Calculated properties

Within GGA-PBEsol, CdHg4Se5 (I-4) is found to have a bulk modulus B of 52 GPa.
Within SevenNet-l3i5 (machine-learned potential), tetragonal Y2CuPtGa4Al8 (I4/mmm) is found to have a bulk modulus B of 94 GPa.
hexagonal Nb2Mn3Pd (P63/mmc) was studied in PET-OMat-S (machine-learned potential), where its bulk modulus B equals 186 GPa.
Ba4Pt (Pm-3m) was studied in HISS, where its bulk modulus B equals 17 GPa.